First-principles data

Task: estimate the GGA-PBEsol result for triclinic Cs2SeSO5 [P1, #1] (remark: doubtful: the cell and its end members may not have kept one structure).
Answer: Cs2Se2O5–Cs2S2O5 mixing energy (P1 endmembers as reference) -0.667 meV per atom